Computed values

r²SCAN run on chalcopyrite ZnSiAs2, Te at the Si position (Te_Si), 1 out of 10 finished: lattice constant a = 5.636 Å, lattice constant c = 11.10 Å, mean distance from the doped site to its 4 nearest neighbours = 2.759 Å, change in volume per atom = 2.735 %
r²SCAN run on Ti3Cu (space group Pm-3m), vanadium at the Ti position, 1 out of 24 finished: lattice constant a = 3.953 Å, mean distance from the doped site to its 12 nearest neighbours = 2.753 Å, change in volume per atom = -0.778 %
r²SCAN run on Ti3Si5C8 (space group P3m1) finished: lattice constant a = 3.169 Å, lattice constant c = 20.90 Å
PBEsol run on HfFe4Al8 (space group I4/mmm), Zn at the Al position (Zn_Al) (12-fold site), 1 out of 32 finished: lattice constant a = 8.489 Å, lattice constant c = 4.921 Å, mean distance from the doped site to its 12 nearest neighbours = 2.669 Å, change in volume per atom = -0.074 %
r²SCAN run on δ-Pd2Al3 (space group P-3m1), Rh at the Al position (Rh_Al) (6-fold site), 1 out of 27 finished: lattice constant a = 4.228 Å, lattice constant c = 5.153 Å, mean distance from the doped site to its 6 nearest neighbours = 2.673 Å, change in volume per atom = 0.316 %
r²SCAN run on HfZrAg2 (space group P4mm) finished: lattice constant a = 3.455 Å, lattice constant c = 6.585 Å
r²SCAN run on AgInBi (space group Immm) finished: lattice constant a = 4.236 Å, lattice constant b = 5.957 Å, lattice constant c = 11.89 Å, density = 9.554 g/cm³, mean distance to the nearest neighbour = 2.913 Å, shortest distance between two atoms = 2.884 Å
HSE06 run on NaAlI4 (space group I-4), Ga substituting for Al, 1 in 8 finished: lattice constant a = 7.344 Å, mean distance from the doped site to its 4 nearest neighbours = 2.567 Å, change in volume per atom = 0.893 %